Calculated properties

Sc on Hf's site next to a vacancy of O in monoclinic HfO2 (space group P21/c) (charge +1, on the O site with 3 Hf at 2.04 to 2.14 Å) was studied in DFT (r2SCAN), where its net atomic charge from Bader analysis for one O atom 3.0 Å from the center of the defect equals -1.34 e, its O Bader charge averaged over 2 atoms located 3.1 Å from the center of the defect equals -1.33 e, its q_Bader(O) for one atom 3.2 Å from the defect center (lower of 2 distinct values at this distance) equals -1.38 e, its Bader charge on a single O atom at 3.2 Å from the defect centre, the higher of 2 distinct values there equals -1.31 e, its net atomic charge from Bader analysis for one Hf atom 3.3 Å from the center of the defect equals 2.61 e and its net atomic charge from Bader analysis for one O atom 3.3 Å from the center of the defect equals -1.36 e.